Computed values

intermetallic RuAl5 in P4/mmm
functional: DFT (r2SCAN)
incompressibility: 112 GPa

Sc5Zn4Al in P4/mmm
functional: DFT (PBEsol)
incompressibility: 83 GPa

intermetallic Y4Au3Zn in P4/mmm
functional: PET-OMAD-S (machine-learned potential)
incompressibility: 80 GPa

BePbN2 in I-42d, on the lattice of BeGeN2
functional: hybrid DFT (HSE06)
incompressibility: 382 GPa

Ba2NiWO6 in Fm-3m
functional: SevenNet-l3i5 (machine-learned potential)
incompressibility: 136 GPa

In3Al2Sb4As in Imm2
functional: DFT (r2SCAN)
incompressibility: 51 GPa

barium tin oxide (Ba3SnO5) in P-43m
functional: MACE-MPA-0 (machine-learned potential)
remark: doubtful: the cell is unstable against strain in DFT
incompressibility: 66 GPa

lithium molybdenum oxide (Li2MoO4) in Fd-3m
functional: DFT (PBEsol)
incompressibility: 71 GPa

TeAsI in P3m1
functional: PET-MAD-S 1.6+D3(BJ) (machine-learned potential)
incompressibility: 24 GPa

ZnIn2GeN4 in I-42m
functional: MACE-MPA-0+D3(BJ) (machine-learned potential)
incompressibility: 129 GPa

NOBr in Pnma
functional: SevenNet-0+D3(BJ) (machine-learned potential)
remark: doubtful: it relaxed to a cell whose proportions differ from the given one's by over 8%
incompressibility: 17 GPa

EuCd2 in Imma
functional: DFT (PBEsol)
incompressibility: 40 GPa

intermetallic MgPdAu6 in I4/mmm
functional: PET-OMat-S (machine-learned potential)
incompressibility: 124 GPa

CaBeAsH in P3m1
functional: hybrid DFT (HSE06)
incompressibility: 67 GPa

Ag3NbSeTe3 in R3m
functional: DFT (PBEsol)
incompressibility: 25 GPa

cubic HfO2
functional: DFT (r2SCAN)
incompressibility: 271 GPa
experiment: HfO2 (PbCl2 type, Pnma): bulk modulus = 340 GPa

PbSbAsO6 in P312, on the lattice of BaSbAsO6
functional: DFT (r2SCAN)
incompressibility: 86 GPa

Ni2Cu5 in C2/c
functional: EAM (force field)
incompressibility: 136 GPa

intermetallic Ta5W4Ni in P4/mmm
functional: PET-OMat-S (machine-learned potential)
incompressibility: 227 GPa

Ga7PAs4Sb2 in R3m
functional: DFT (r2SCAN)
incompressibility: 66 GPa

Hf3Mo2C3N2 in I4/mmm
functional: SevenNet-0 (machine-learned potential)
incompressibility: 249 GPa

cobalt iron boride (Co2FeB2) in P4/mbm
functional: DFT (PBEsol)
incompressibility: 290 GPa

lithium iron arsenide (Li4FeAs2) in Immm
functional: DFT (PBEsol)
incompressibility: 14 GPa

cesium rubidium scandium fluoride (Cs2RbScF6) in Fm-3m
functional: DFT (PBEsol)
incompressibility: 34 GPa